HSE06 on r2SCAN geometries run on amorphous InGaZnO4 (cooled at 3 K/ps), Zn atom (neighbours O at 1.91, 1.93, 2.00 and 2.16 Å; H at 1.67 Å; nearest metal Zn at 2.81 Å; 1.67 Å from the defect) at interstitial H (charge 0; as H on metal; nearest metals Zn at 1.7 Å, Zn at 1.7 Å, Ga at 2.8 Å, In at 3.1 Å and In at 3.2 Å) (remark: a learned potential made the glass; the structure isn't a minimum in HSE06; this form is never the stable one in HSE06) finished: s contribution to the local spin moment in the PAW sphere = -0.015 electrons, p spin population ρp inside the atom's PAW sphere = 0.002 electrons, nd↑ − nd↓ in the atom's PAW sphere = 0.083 electrons
LAK on r2SCAN geometries run on amorphous In-Ga-Zn oxide (In:Ga:Zn = 4:1:1), In atom (neighbours O at 2.07, 2.12, 2.13, 2.13 and 2.32 Å; nearest metal Zn at 3.10 Å; 4.06 Å from the defect) at an O vacancy (charge +1; the missing O was bonded to 2 In and 1 Ga; nearest metals In at 1.9 Å, In at 2.0 Å, Ga at 2.8 Å, In at 3.2 Å and In at 4.0 Å) (remark: a learned potential made the glass; it may ionize in a larger cell; this form is never the stable one in HSE06) finished: s contribution to the local spin moment in the PAW sphere = 0.004 electrons, p spin population ρp inside the atom's PAW sphere = 0.002 electrons, nd↑ − nd↓ in the atom's PAW sphere = 0.001 electrons
LAK on r2SCAN geometries run on amorphous In-Ga oxide (In:Ga = 1:2), Ga atom (neighbours O at 1.85, 1.87 and 1.90 Å; nearest metal Ga at 2.90 Å; 1.52 Å from the defect) with the most spin in its sphere at an O vacancy (charge +1; the missing O was bonded to 1 In and 2 Ga; nearest metals Ga at 1.5 Å, Ga at 1.9 Å, In at 2.4 Å, Ga at 3.5 Å and Ga at 3.5 Å) (remark: a learned potential made the glass; this form is never the stable one in HSE06) finished: s contribution to the local spin moment in the PAW sphere = 0.071 electrons, p spin population ρp inside the atom's PAW sphere = 0.081 electrons, nd↑ − nd↓ in the atom's PAW sphere = 0.010 electrons
HSE06 on r2SCAN geometries run on amorphous Ga2O3, O atom (neighbours Ga at 1.87 Å (which has 4 O), Ga at 1.89 Å (4 O), Ga at 2.14 Å (5 O); 2.82 Å from the defect) at an O vacancy (charge +1; the missing O was bonded to 3 Ga; nearest metals Ga at 1.7 Å, Ga at 2.0 Å, Ga at 2.3 Å, Ga at 3.1 Å and Ga at 3.6 Å) (remark: a learned potential made the glass; this form is never the stable one in HSE06) finished: s contribution to the local spin moment in the PAW sphere = 0.008 electrons, p spin population ρp inside the atom's PAW sphere = 0.051 electrons
HSE06 on r2SCAN geometries run on amorphous oxide with a metal composition of In:Ga:Zn = 2:1:2, Ga atom (neighbours O at 1.85, 1.85, 1.86 and 1.92 Å; nearest metal Zn at 3.03 Å; 2.94 Å from the defect) at interstitial H (charge 0; as H on metal; nearest metals Zn at 1.7 Å, Zn at 2.8 Å, Ga at 2.9 Å, In at 3.2 Å and In at 3.3 Å) (remark: a learned potential made the glass; the structure isn't a minimum in HSE06; this form is never the stable one in HSE06) finished: s contribution to the local spin moment in the PAW sphere = -0.001 electrons, p spin population ρp inside the atom's PAW sphere = -0.002 electrons, nd↑ − nd↓ in the atom's PAW sphere = 0.000 electrons
LAK on r2SCAN geometries run on amorphous indium gallium oxide with an atomic In:Ga ratio of 2:1, In atom (neighbours O at 2.04, 2.06, 2.14, 2.28 and 2.30 Å; nearest metal Ga at 3.29 Å; 5.08 Å from the defect) at an O vacancy (charge +1; the missing O was bonded to 1 In and 2 Ga; nearest metals Ga at 2.1 Å, Ga at 2.5 Å, In at 2.6 Å, In at 3.3 Å and Ga at 3.3 Å) (remark: a learned potential made the glass; it may ionize in a larger cell; this form is never the stable one in HSE06) finished: s contribution to the local spin moment in the PAW sphere = 0.008 electrons, p spin population ρp inside the atom's PAW sphere = 0.003 electrons, nd↑ − nd↓ in the atom's PAW sphere = 0.001 electrons
r²SCAN run on amorphous gallium zinc oxide with an atomic Ga:Zn ratio of 1:5, O atom (neighbours Ga at 1.85 Å (which has 4 O), Zn at 1.96 Å (3 O), Zn at 2.09 Å (5 O), Zn at 2.13 Å (4 O); 3.35 Å from the defect) at an O vacancy (charge +1; the missing O was bonded to 4 Zn; nearest metals Zn at 1.8 Å, Zn at 1.9 Å, Zn at 2.0 Å, Zn at 2.4 Å and Zn at 3.1 Å) (remark: a learned potential made the glass; this form is never the stable one in HSE06) finished: s contribution to the local spin moment in the PAW sphere = 0.005 electrons, p spin population ρp inside the atom's PAW sphere = 0.045 electrons
LAK on r2SCAN geometries run on amorphous gallium zinc oxide with an atomic Ga:Zn ratio of 1:1, H atom (neighbours Zn at 1.66 Å (which has 3 O), Zn at 1.68 Å (3 O); nearest O at 2.45 and 2.49 Å) at an O vacancy holding one H (charge 0; as H on metal; the missing O was bonded to 1 Ga and 3 Zn; nearest metals Zn at 2.0 Å, Zn at 2.0 Å, Ga at 2.0 Å, Zn at 2.1 Å and Zn at 3.6 Å) (remark: a learned potential made the glass; this form is never the stable one in HSE06) finished: s contribution to the local spin moment in the PAW sphere = 0.001 electrons
r²SCAN run on amorphous oxide with a metal composition of In:Ga:Zn = 1:4:1, O atom (neighbours Ga at 1.86 Å (which has 4 O), Zn at 2.05 Å (4 O), Zn at 2.10 Å (5 O), Ga at 2.14 Å (5 O); 5.52 Å from the defect) at an O vacancy holding one H (charge 0; as H on metal; the missing O was bonded to 2 Ga; nearest metals Ga at 1.8 Å, Ga at 2.5 Å, Zn at 2.7 Å, Ga at 2.8 Å and Zn at 3.0 Å) (remark: a learned potential made the glass; this form is never the stable one in HSE06) finished: s contribution to the local spin moment in the PAW sphere = 0.007 electrons, p spin population ρp inside the atom's PAW sphere = 0.070 electrons
r²SCAN run on amorphous oxide with a metal composition of In:Ga:Zn = 1:3:6, Ga atom (neighbours O at 1.85, 1.86, 1.88 and 1.89 Å; nearest metal Ga at 2.95 Å; 5.09 Å from the defect) at an O vacancy holding one H (charge 0; as H on metal; the missing O was bonded to 1 Ga and 3 Zn; nearest metals Zn at 1.5 Å, Ga at 2.1 Å, Zn at 2.6 Å, Zn at 3.1 Å and Ga at 3.2 Å) (remark: a learned potential made the glass; this form is never the stable one in HSE06) finished: s contribution to the local spin moment in the PAW sphere = 0.001 electrons, p spin population ρp inside the atom's PAW sphere = 0.000 electrons, nd↑ − nd↓ in the atom's PAW sphere = 0.001 electrons
r²SCAN run on amorphous In-Zn oxide (In:Zn = 2:1), In atom (neighbours O at 2.07, 2.13, 2.20 and 2.41 Å; nearest metal In at 3.06 Å; 1.82 Å from the defect) with the most spin in its sphere at an O vacancy (charge +1; the missing O was bonded to 3 In and 1 Zn; nearest metals In at 1.8 Å, In at 2.2 Å, Zn at 2.2 Å, In at 2.8 Å and In at 3.6 Å) (remark: a learned potential made the glass; it may ionize in a larger cell; this form is never the stable one in HSE06) finished: s contribution to the local spin moment in the PAW sphere = 0.115 electrons, p spin population ρp inside the atom's PAW sphere = 0.059 electrons, nd↑ − nd↓ in the atom's PAW sphere = 0.005 electrons
HSE06 on r2SCAN geometries run on amorphous oxide with a metal composition of In:Ga:Zn = 1:1:2, O atom (neighbours Ga at 1.84 Å (which has 4 O), Zn at 1.92 Å (4 O), Zn at 1.94 Å (4 O); H at 2.15 Å; 2.15 Å from the defect) at interstitial H (charge 0; as H on metal; nearest metals Zn at 1.7 Å, Ga at 2.0 Å, Zn at 2.3 Å, Ga at 2.5 Å and Ga at 3.4 Å) (remark: a learned potential made the glass; the structure isn't a minimum in HSE06; this form is never the stable one in HSE06) finished: s contribution to the local spin moment in the PAW sphere = 0.008 electrons, p spin population ρp inside the atom's PAW sphere = 0.201 electrons